Computed values

## reaction Ru(PhEt)(chd)* → Ru(PhEt)* + chd* on Ru(0001) precovered with 0.6 PhEt per nm², 1.59 nm² cell, PhEt: ethylbenzene, chd: 1,3-cyclohexadiene
r2SCAN+rVV10//rev-vdW-DF2 results
remark: the same calculation in rev-vdW-DF2 missed its lab check on clean surfaces' barriers; the barrier may be too high, as the path starts above the reactants' lowest state; further bonds break past the saddle
forward activation barrier from the adsorbed reactant: 4.22 eV
saddle-point energy with respect to the gaseous reactant: 2.15 eV

## HCHO* → CH2* + O* on acac-precovered Rh(111) (1.9 acac/nm²), 1.57 nm² cell, acac: acetylacetonate
optB88-vdW//rev-vdW-DF2 results
remark: the same calculation in rev-vdW-DF2 missed its lab check on clean surfaces' barriers
forward activation barrier from the adsorbed reactant: 1.08 eV
reverse reaction barrier with respect to separately adsorbed products: 1.13 eV